Computed values

LDA run on tetragonal lanthanum orthotantalate [P-4m2] finished: D_calc = 8.845 g/cm^3, mean distance to the closest neighbouring atom = 2.151 Å, a-axis length = 3.581 Å, length of lattice vector c = 5.619 Å, average of the 8 shortest interatomic distances from the La site = 2.430 Å